| formula | system | method | remark | surface stress f along the 5.92 Å cell axis (f > 0 for tension) [N/m] | surface stress τ transverse to the 5.92 Å unit-cell edge (τ > 0 tensile) [N/m] | absolute value of the shear surface stress τxy with x parallel to the 5.92 Å lattice vector [N/m] |
|---|---|---|---|---|---|---|
| 10-cation-layer free-standing (110) slab of NaCl-type MgO (Fm-3m) | 2×2 supercell, 1 NH₃ adsorbed on each surface per 50 Å² cell | r2SCAN+rVV10 | not checked against measurements | -3.57 | 2.20 | 0.13 |